Calculated properties

4H-silicon carbide [P6$_{3}$mc], W-for-Si substitution, 4H polytype, quasi-cubic (k) Si site, neutral, 2 unpaired electrons, 1e20 defects/cm³, averaged over directions by PBEsol (partly with r²SCAN force constants) + T-matrix and Boltzmann transport (remark: the same calculation in r2SCAN missed its lab check; leaves out scattering by the defect's spin or reorientation; from a small supercell, whose images affect the defect strongly) => lattice thermal conductivity at 300 K (with only the defect's mass change) 135 W/(m K), lattice thermal conductivity at 300 K (with only the defect's force-constant change) 234 W/(m K)
wurtzite aluminum nitride [P6$_{3}$mc], Co-for-Al substitution, charge -1, 3 unpaired electrons, no free-carrier scattering, 1e20 defects/cm³, averaged over directions by r²SCAN + T-matrix and Boltzmann transport (remark: this method missed its lab check on dopants that give free carriers; the defect's scattering is probably a little low; leaves out scattering by the defect's spin or reorientation) => lattice thermal conductivity at 300 K (with only the defect's force-constant change) 232 W/(m K)
c-boron nitride, O interstitial, charge -2, no free-carrier scattering, 1e20 defects/cm³ by HSE06 (partly with r²SCAN force constants) + T-matrix and Boltzmann transport (remark: the same calculation in r2SCAN missed its lab check on dopants that give free carriers; the defect's scattering is probably a little low) => lattice thermal conductivity at 300 K (free paths limited by boundaries to 20 nm) 46.8 W/(m K), lattice thermal conductivity at 300 K (free paths limited by boundaries to 100 nm) 96.4 W/(m K), lattice thermal conductivity at 300 K (free paths limited by boundaries to 1000 nm) 172 W/(m K)
ZnInGaO$_{4}$ (indium gallium zinc oxide) [R3m], Li-for-Ga substitution, ordered model, charge -2, no free-carrier scattering, 1e20 defects/cm³, averaged over directions by HSE06 (partly with r²SCAN force constants) + T-matrix and Boltzmann transport (remark: the same calculation in r2SCAN missed its lab check on dopants that give free carriers; the defect's scattering is probably a little low; the real, disordered material conducts heat much less well) => lattice thermal conductivity at 300 K (free paths limited by boundaries to 20 nm) 5.18 W/(m K), lattice thermal conductivity at 300 K (free paths limited by boundaries to 100 nm) 9.01 W/(m K), lattice thermal conductivity at 300 K (free paths limited by boundaries to 1000 nm) 15.1 W/(m K)
diamond (carbon), F interstitial, charge +1, no free-carrier scattering by PBEsol (partly with r²SCAN force constants) + T-matrix and Boltzmann transport (remark: the same calculation in r2SCAN missed its lab check on dopants that give free carriers; from a small supercell, whose images affect the defect strongly; rough, as an atom is too loosely held to be harmonic) => lattice thermal conductivity at 300 K (1e17 defects/cm³) 2310 W/(m K), lattice thermal conductivity at 300 K (1e18 defects/cm³) 2250 W/(m K), lattice thermal conductivity at 300 K (1e19 defects/cm³) 1840 W/(m K), lattice thermal conductivity at 300 K (1e20 defects/cm³) 930 W/(m K), lattice thermal conductivity at 300 K (1e21 defects/cm³) 329 W/(m K)
corundum (aluminum oxide), S-for-O substitution, neutral, 1e20 defects/cm³ by HSE06 (partly with r²SCAN force constants) + T-matrix and Boltzmann transport (remark: the same calculation in r2SCAN missed its lab check) => lattice thermal conductivity at 300 K (perpendicular to c) 31.5 W/(m K), lattice thermal conductivity at 300 K (along c) 32.9 W/(m K)
zinc-blende GeSi, Se-for-Ge substitution, ordered model, charge +1, 1 unpaired electron, no free-carrier scattering by PBEsol (partly with r²SCAN force constants) + T-matrix and Boltzmann transport (remark: the same calculation in r2SCAN missed its lab check on dopants that give free carriers; leaves out scattering by the defect's spin or reorientation; from a small supercell, whose images affect the defect strongly; the real, disordered material conducts heat much less well) => lattice thermal conductivity at 300 K (1e17 defects/cm³) 108 W/(m K), lattice thermal conductivity at 300 K (1e18 defects/cm³) 105 W/(m K), lattice thermal conductivity at 300 K (1e19 defects/cm³) 87.0 W/(m K), lattice thermal conductivity at 300 K (1e20 defects/cm³) 47.0 W/(m K), lattice thermal conductivity at 300 K (1e21 defects/cm³) 16.7 W/(m K)